Calculated properties

AsP5 (Cm) was studied in r2SCAN+rVV10, where its lattice vibrational free energy at 50 K equals 49 meV/atom, its lattice vibrational free energy at 100 K equals 47 meV/atom, its lattice vibrational free energy at 200 K equals 34 meV/atom, its lattice vibrational free energy at 298 K equals 12 meV/atom, its lattice vibrational free energy at 600 K equals -94 meV/atom and its lattice vibrational free energy at 1000 K equals -291 meV/atom.
Within r2SCAN+U and HSE06, monoclinic Ba2Co2ClF7 (P21/m) is found to have an electronic contribution to the dielectric constant of 2.55, an ionic permittivity of 7.34, a refractive index of 1.60, a birefringence Δn of 0.050, a below-gap reflectance of 0.053 and an α_el of 15.5 Å³ per formula unit.
NbVF6 (Fm-3m) was studied in r2SCAN+U and HSE06 (remark: has imaginary modes), where its static dielectric constant κ equals 4.7.
Within r2SCAN+rVV10, monoclinic CrPSe2S2 (C2/m) (at 600 K) is found to have a median heat-carrier speed in the most thermally conductive direction of 2.6 km s⁻¹ and a median τ of heat-carrying phonons along the κ_max direction of 15 ps.
cubic Ti7VN8 (Fm-3m) was studied in DFT (r2SCAN), where its average linear thermal expansion coefficient at 300 K equals 7.0 ppm/°C, its linear thermal expansivity α averaged over the range 300–1000 K equals 8.6 ppm/°C, its mean linear CTE at 300 K (full QHA) equals 7.2 ppm/°C, its mode-averaged Grüneisen parameter ⟨γ⟩ at T = 300 K equals 1.80, its rate of pressure rise with temperature at constant volume at 300 K equals 5.9 MPa/K and its zero-point volume expansion equals 0.75 % of volume.
Within DFT (r2SCAN), orthorhombic Au2O3 (Fdd2) (remark: signs depend on the cell's orientation) is found to have a second-order NLO tensor element d33 of 12.8 pm/V, a second-order NLO tensor element d32 of -9.06 pm/V and a second-order NLO tensor element d31 of 0.56 pm/V.
Within DFT (r2SCAN), trigonal PdGeF6 (P-31c) is found to have a square root of the c-axis mean-square displacement (MSD) of Pd at 298 K of 0.082 Å, an rms displacement of Pd perpendicular to c at 298 K of 0.084 Å, a square root of the c-axis mean-square displacement (MSD) of Ge at 298 K of 0.074 Å, an rms displacement of Ge perpendicular to c at 298 K of 0.077 Å, a square root of the c-axis mean-square displacement (MSD) of F at 298 K of 0.110 Å and an rms displacement of F perpendicular to c at 298 K of 0.105 Å.
Within r2SCAN+U, rhombohedral La2CuCoO6 (R-3) is found to have a magnetic moment of 0.20 Bohr magnetons per atom.
Within DFT (r2SCAN), hexagonal SnNbS2 (P63/mmc) is found to have an a-axis plasma energy of 5.0 eV and an ω_p (E ∥ c) of 2.1 eV.
Within PBEsol+U, tetragonal MnSnRuO6 (P42nm) (remark: without LO-TO splitting) is found to have a highest-frequency Γ mode without LO–TO splitting of 752 cm^-1.
Within r2SCAN with spin–orbit coupling, electron transport in 4H-SiC (P63mc) is found to have an absolute Seebeck coefficient S(T = 300 K) at doping level N = 1e+18 cm⁻³ of -459 uV/K, an absolute Seebeck coefficient S(T = 300 K) at doping level N = 1e+19 cm⁻³ of -266 uV/K, an absolute Seebeck coefficient S(T = 300 K) at doping level N = 1e+20 cm⁻³ of -107 uV/K and an absolute Seebeck coefficient S(T = 300 K) at doping level N = 1e+21 cm⁻³ of -43 uV/K.
tetragonal BaLa2S4 (I-42d) was studied in r2SCAN and r2SCAN+rVV10, where its maximum Pockels coefficient r_max equals 1.17 pm/V, its largest product of the cubed refractive index and the Pockels coefficient equals 19.5 pm/V and its max. EO figure of merit n³r/ε_r (ε_r parallel to the field) equals 0.93 pm/V.